Computed values

Q: What does r2SCAN+rVV10 give for KSnVTe4 (space group No. 6)?
A: The V-site μ_spin magnitude (incl. SOC) is 1.97 μ_B.

Q: What does r²SCAN give for CaB2O4 (space group No. 173)?
A: The electron band mass is 3.50 m₀.